formula & symmetry & method & volume per atom [Å^3/atom] \\
\hline
Hg$_4$Cd$_3$Se$_2$Te$_5$ & R3m & PBE0+SOC & 33 \\